First-principles data

DFT-HSE06 predicts that trigonal C1 N2 Ti1 V2 (space group No. 156) has a bulk modulus B0 of 311 GPa.

DFT-PBEsol predicts that MnInAl2 (space group I4/mmm) has a bulk modulus B0 of 103 GPa.

PET-OMat-S (machine-learned potential) predicts that cubic Hf3 P4 Rh4 Ti1 (space group No. 215) has a bulk modulus B0 of 161 GPa.

PET-MAD-S 1.6 (machine-learned potential) gives tetragonal Mo4 Pd1 Si5 (space group No. 123) a bulk modulus B0 of 193 GPa.

DFT-HSE06 predicts that BaCuGaSi2 (space group I-4m2) has a bulk modulus B0 of 71 GPa.

DFT-PBEsol gives monoclinic Ge1 O6 Si1 Sr2 (space group No. 4) a bulk modulus B0 of 59 GPa.

DFT-PBEsol predicts that rhombohedral Bi1 In1 Pd3 Sn1 (space group No. 146) has a bulk modulus B0 of 104 GPa.

SevenNet-l3i5 (machine-learned potential) predicts that TiMo2 (space group Fd-3m) has a bulk modulus B0 of 203 GPa.

PET-OMAD-S (machine-learned potential) predicts that monoclinic C3 Ca1 Cd2 N6 (space group No. 12) has a bulk modulus B0 of 85 GPa.

DFT-PBEsol predicts that InGaBAs3 (space group Imm2) has a bulk modulus B0 of 77 GPa.

DFT-PBEsol predicts that orthorhombic As1 B4 P2 Sb1 (space group No. 25) has a bulk modulus B0 of 143 GPa.

MACE-MPA-0 (machine-learned potential) predicts that monoclinic Ca2 O3 Zn1 (space group No. 12) has a bulk modulus B0 of 118 GPa.

PET-MAD-S 1.6+D3(BJ) (machine-learned potential) predicts that rhombohedral Al1 Cs3 H3 Sb3 Sc2 (space group No. 146) has a bulk modulus B0 of 25 GPa.

PET-OMat-S (machine-learned potential) gives orthorhombic As4 Mg3 Rb2 Si1 (space group No. 21) a bulk modulus B0 of 22 GPa.

DFT-PBEsol predicts that Ca2AgGa (space group Fm-3m) has a bulk modulus B0 of 43 GPa.

DFT-PBEsol predicts that Ca2CoNi2 (space group C2/m) (remark: not the ground state) has a bulk modulus B0 of 75 GPa.

DFT-PBEsol gives rhombohedral C2 Ta1 V2 (space group No. 166) a bulk modulus B0 of 255 GPa.

EAM (force field) gives hexagonal Al2 Cu1 Pt1 Ti2 (space group No. 187) a bulk modulus B0 of 94 GPa.

rev-vdW-DF2 predicts that SnPtS4 (space group P3m1) (1 + 1 superlattice) has a bulk modulus B0 of 41 GPa.

DFT-PBEsol predicts that tetragonal Nb3 Ta5 (space group No. 123) has a bulk modulus B0 of 198 GPa.

PET-OMat-S (machine-learned potential) predicts that orthorhombic C3 Ti2 W2 (space group No. 44) has a bulk modulus B0 of 269 GPa.

DFT-PBEsol gives MoAlB4 (space group P6/mmm) a bulk modulus B0 of 240 GPa.

DFT-PBEsol gives orthorhombic Ge4 Ir4 La1 Sr1 (space group No. 65) a bulk modulus B0 of 133 GPa.

PET-OMAD-S (machine-learned potential) gives tetragonal Mg2 Se5 Zn3 (space group No. 119) a bulk modulus B0 of 55 GPa.

SevenNet-l3i5 (machine-learned potential) gives tetragonal Ag1 Cd1 Cu1 Si1 Te4 (space group No. 82) a bulk modulus B0 of 40 GPa.

DFT-r2SCAN gives Hg2Zn (space group P-3m1) (remark: doubtful: it relaxed to a cell whose proportions differ from the given one's by over 8%) a bulk modulus B0 of 38 GPa.

PET-OMat-S (machine-learned potential) predicts that tetragonal Cd1 N2 Ta1 (space group No. 123) has a bulk modulus B0 of 235 GPa.

DFT-PBEsol gives trigonal C6 Nb1 Si3 Ta2 (space group No. 156) a bulk modulus B0 of 210 GPa.

DFT-PBEsol predicts that Ti2AgIn (space group P4/mmm) has a bulk modulus B0 of 110 GPa.

PET-OMAD-S (machine-learned potential) gives orthorhombic Cu1 Lu1 S3 Sr1 (space group No. 63) a bulk modulus B0 of 57 GPa.

PET-MAD-S 1.6 (machine-learned potential) predicts that monoclinic Al1 N2 Y1 (space group No. 10) has a bulk modulus B0 of 174 GPa.

SevenNet-l3i5 (machine-learned potential) predicts that tetragonal Au1 Cs5 O2 Se1 (space group No. 123) has a bulk modulus B0 of 20 GPa.